Calculated properties

Compound, System, Functional, Remark, Thermochemical threshold at 0 K [eV]
gas-phase dissociative ionization e⁻ + SiBr(OMe)2 → SiBr(OMe)⁺ + OCH3 + 2 e⁻, -, B2GP-PLYP-D3(BJ)//ωB97X-D3(BJ), not checked against measurements, 11.78
gas-phase ion-pair formation e⁻ + AlH(OiPr) → Al(OiPr)⁺ + H⁻ + e⁻, -, PBE0-D3(BJ)//ωB97X-D3(BJ), not checked against measurements, 9.37
the gas-phase dissociative ionization e⁻ + MnO(OH)2 → MnO(OH)⁺ + OH + 2 e⁻, -, CCSD(T)//ωB97X-D3(BJ), not checked against measurements; some of this molecule's thresholds have a large triples correction; spin-contaminated, 12.77
process MoO2HCl(g) + e⁻ → Mo(O)HCl(g) + O⁺(g) + 2e⁻, -, B2GP-PLYP-D3(BJ)//ωB97X-D3(BJ), not checked against measurements, 20.24
gas-phase dissociative ionization e⁻ + InMe2(NEt2) → InMe(NEt2)⁺ + CH3 + 2 e⁻, -, ωB97M-V//ωB97X-D3(BJ), not checked against measurements, 8.42
process MoCl5(NCO)(g) + e⁻ → MoCl4(NCO)(g) + Cl⁺(g) + 2e⁻, -, ωB97M-V//ωB97X-D3(BJ), not checked against measurements; far from the other functionals, 14.00
reaction ScCl3(NH3)(g) + e⁻ → ScCl3⁻(g) + NH3⁺(g) + e⁻, -, PBE0-D3(BJ)//ωB97X-D3(BJ), not checked against measurements, 9.72
the gas-phase dissociative ionization e⁻ + SOCl → SO⁺ + Cl + 2 e⁻, -, B2GP-PLYP-D3(BJ)//ωB97X-D3(BJ), not checked against measurements, 12.53
process MoF2(g) + e⁻ → MoF(g) + F⁺(g) + 2e⁻, -, ωB97M-V//ωB97X-D3(BJ), not checked against measurements, 22.69
ReOF2⁺ formation from gas-phase ReO2F2 (e⁻ + ReO2F2 → ReOF2⁺ + O + 2e⁻), -, B2GP-PLYP-D3(BJ)//ωB97X-D3(BJ), not checked against measurements; a ground state's spin is unsure, 15.54
reaction GeS2(g) + e⁻ → GeS(g) + S⁻(g), -, PBE0-D3(BJ)//ωB97X-D3(BJ), not checked against measurements, 0.73
reaction ZrHCl(g) + e⁻ → ZrCl(g) + H⁻(g), -, PBE0-D3(BJ)//ωB97X-D3(BJ), not checked against measurements; a ground state's spin is unsure, 2.37
gas-phase dissociative ionization e⁻ + GaMe2(CF3) → GaMe(CF3)⁺ + CH3 + 2 e⁻, -, ωB97M-V//ωB97X-D3(BJ), not checked against measurements, 10.27
gas-phase dissociative ionization e⁻ + AlMe2(acac) → AlMe2⁺ + acac + 2 e⁻, acac: acetylacetonato, PBE0-D3(BJ)//ωB97X-D3(BJ), not checked against measurements, 11.94
AlCl2(OH2)⁺ formation from gas-phase AlCl3(OH2) (e⁻ + AlCl3(OH2) → AlCl2(OH2)⁺ + Cl + 2e⁻), -, B2GP-PLYP-D3(BJ)//ωB97X-D3(BJ), not checked against measurements, 11.46
Cl⁻ formation from gas-phase AsCl by electron attachment with loss of atomic As, -, CCSD(T)//ωB97X-D3(BJ), not checked against measurements, -0.55
the gas-phase ion-pair formation e⁻ + Te(iPr)Cl → Te(iPr)⁺ + Cl⁻ + e⁻, -, B2GP-PLYP-D3(BJ)//ωB97X-D3(BJ), not checked against measurements, 7.15
gas-phase dissociative ionization e⁻ + Ir(OMe)3 → Ir(OMe)2⁺ + OCH3 + 2 e⁻, -, B2GP-PLYP-D3(BJ)//ωB97X-D3(BJ), not checked against measurements, 9.96
reaction RuH2(g) + e⁻ → RuH(g) + H⁻(g), -, B2GP-PLYP-D3(BJ)//ωB97X-D3(BJ), not checked against measurements, 2.01
dipolar dissociation (DD) channel e⁻ + MgF(OH) → F⁻ + [Mg(OH)]⁺ + e⁻ (gas phase), -, r2SCAN-D4//ωB97X-D3(BJ), not checked against measurements, 10.10
the gas-phase dissociative ionization e⁻ + B(SiH3)Cl2 → B(SiH3)Cl + Cl⁺ + 2 e⁻, -, PBE0-D3(BJ)//ωB97X-D3(BJ), not checked against measurements, 17.98
gas-phase dissociative ionization e⁻ + InMeI2 → InI2⁺ + CH3 + 2 e⁻, -, PBE0-D3(BJ)//ωB97X-D3(BJ), not checked against measurements, 9.81
gas-phase dissociative ionization e⁻ + CoCp2 → CoCp⁺ + Cp + 2 e⁻, -, ωB97M-V//ωB97X-D3(BJ), not checked against measurements; a ground state's spin is unsure, 10.25
gas-phase dissociative electron attachment e⁻ + Si(OMe)3(StBu) → Si(OMe)2(StBu) + OCH3⁻, -, ωB97M-V//ωB97X-D3(BJ), not checked against measurements, 3.75
dipolar dissociation (DD) channel e⁻ + RuOI → O⁻ + [RuI]⁺ + e⁻ (gas phase), -, r2SCAN-D4//ωB97X-D3(BJ), not checked against measurements; a ground state's spin is unsure, 11.38
gas-phase EI fragmentation pathway ScCl2(SH) + e⁻ → [ScCl2]⁺ + SH + 2e⁻, -, ωB97M-V//ωB97X-D3(BJ), not checked against measurements, 11.04
dissociative electron attachment to gas-phase MoF3Cl yielding MoF3⁻ + Cl, -, PBE0-D3(BJ)//ωB97X-D3(BJ), not checked against measurements; a ground state's spin is unsure, 2.12
gas-phase dissociative electron attachment e⁻ + Ga(allyl)2 → Ga(allyl)⁻ (rearranged) + allyl, -, r2SCAN-D4//ωB97X-D3(BJ), not checked against measurements, 0.39
electron-induced dipolar dissociation of gaseous Si(SiCl3)Cl2 into SiCl2⁺ and SiCl3⁻, -, CCSD(T)//ωB97X-D3(BJ), not checked against measurements, 8.24
dissociative electron attachment to gas-phase SiFBrI2 yielding SiFBrI⁻ + I, -, ωB97M-V//ωB97X-D3(BJ), not checked against measurements, -0.14
gas-phase dissociative electron attachment e⁻ + ZrCpF2 → ZrF2 + Cp⁻, -, B2GP-PLYP-D3(BJ)//ωB97X-D3(BJ), not checked against measurements; a ground state's spin is unsure, 2.97
gas-phase ion-pair formation e⁻ + ZrCl2(NMe2)2 → ZrCl2(NMe2)⁺ + NMe2⁻ + e⁻, -, PBE0-D3(BJ)//ωB97X-D3(BJ), not checked against measurements, 10.06